## monoclinic Ag1 Al2 Cu1 (space group Cm, monoclinic), (010) surface, 7.4 Å thick film
DFT (PBE) results
remark: doubtful
D(E) averaged from about 0.2 eV below to about 0.2 eV above EF: 0.265 states/eV per atom

## CuSe2 (space group Pnnm), (010) surface, 12.5 Å film
DFT (PBEsol) results
D(E) averaged from about 0.2 eV below to about 0.2 eV above EF: 0.521 states/eV per atom

## monoclinic Mo1 S4 Ta1 (space group Pm, monoclinic), two-dimensional crystal, 2 ML
DFT-LDA results
D(E) averaged from about 0.2 eV below to about 0.2 eV above EF: 0.478 states/eV per atom

## NbS2 (space group R-3m), sheet, 2 layers
r²SCAN+rVV10 results
D(E) averaged from about 0.2 eV below to about 0.2 eV above EF: 0.559 states/eV per atom